HfZrTiN3 [P3m1, No. 156] was studied in GGA-PBEsol, where its unit-cell parameter a equals 3.136 angstrom, its length of lattice vector c equals 7.639 angstrom, its crystallographic density D_x equals 9.177 g/cc, its average nearest-neighbour interatomic distance equals 2.191 angstrom, its shortest N–neighbor distance in the first coordination shell equals 2.140 angstrom and its d_max from N to its first coordination shell equals 2.283 angstrom.
Hf3AlC [Pm-3m, No. 221] was studied in LDA, where its electronic DOS in a window of about ±0.2 eV centered on the Fermi energy equals 0.452 states/eV per atom, its Voigt–Reuss–Hill shear modulus equals 84.44 GPa, its E_VRH equals 217.2 GPa, its second-order elastic constant C11 equals 333.2 GPa, its second-order elastic constant C12 equals 86.91 GPa and its second-order elastic constant C44 equals 65.31 GPa.
GeSi3O8 [C2] (-2.25% biaxial strain in the (001) plane) was studied in GGA-PBEsol, where its mean atomic volume equals 14.1 Å^3/atom.
Within AM05, Co2Ni3Cu2 [R3m, No. 160] (-1% biaxial strain parallel to (0001)) is found to have a total magnetic moment per atom of 0.72 μB per atom.
Within GGA-PBE, Li2I3 [R-3c, No. 167] (at 8 GPa) is found to have a unit-cell parameter a of 6.355 angstrom, a length of lattice vector c of 20.30 angstrom, a crystallographic density D_x of 5.536 g/cc, an average nearest-neighbour interatomic distance of 2.724 angstrom and a mean distance d_avg of the 7 nearest atoms from the Li site of 2.802 angstrom.
Within GGA-PBEsol, ordered Ba0.75Sr0.25Te [Pm-3m, No. 221] (under uniaxial strain of +2% in the [110] direction, other dimensions fixed) is found to have a CBM effective mass of 0.36 m_0.
Within GGA-PBE, ordered Cd0.5Zn0.5S [R3m, No. 160] is found to have a formation energy per atom of -0.71 eV/atom.
Within GGA-PBE, ordered KTa0.5Nb0.5O3 [Fm-3m, No. 225] (-0.8% biaxial strain parallel to (001)) is found to have a strain energy of 2.482 meV atom⁻¹ and an average of the two in-plane principal stresses (tension taken as positive) of -3.718 GPa.
Within GGA-PBE, LiAg3O2 [Ibam, No. 72] (-1% biaxial strain parallel to (001)) is found to have a d_max from O to its first coordination shell of 2.142 angstrom and an out-of-plane strain ε_⊥ for the (001) orientation of 0.709 %.
Ga2BAs3 [Imm2, No. 44] (-1% biaxial strain parallel to (010)) was studied in LDA (remark: without LO-TO splitting), where its top zone-centre optical mode equals 621 cm^-1.
Ba3HfZr2O9 [Cmmm, No. 65] was studied in GGA-PBE, where its unit-cell parameter a equals 5.974 angstrom, its b-axis lattice constant equals 17.92 angstrom, its length of lattice vector c equals 4.224 angstrom, its crystallographic density D_x equals 6.732 g/cc, its average nearest-neighbour interatomic distance equals 2.281 angstrom and its shortest O–neighbor distance in the first coordination shell equals 2.098 angstrom.
TaMoC2 [R-3m] (+1.2% biaxial strain in the (10-10) plane) was studied in PET-OMat-S (machine-learned potential), where its strain energy equals 5.239 meV atom⁻¹ and its average of the two in-plane principal stresses (tension taken as positive) equals 6.436 GPa.